Computed values

## hydroxylated monoclinic HfO2(-111) (2.3 terminal and 2.3 bridging OH per nm²) with 0.8 HCl per nm² added, recoil ejection of Cl from the surface, outward normal impulse on an outermost chlorine atom bound to 1 surface hafnium atom, recoil energy 6.114 eV, one trajectory in a 1.31 nm² simulation cell at 0 K
r2SCAN molecular dynamics results
rise of the Cl (at 10.3 fs): 0.58 Å
rise of the Cl (at 19.3 fs): 1.05 Å
rise of the Cl (at 29.8 fs): 1.56 Å
rise of the Cl (at 40.3 fs): 2.03 Å
rise of the Cl (at 52.3 fs): 2.54 Å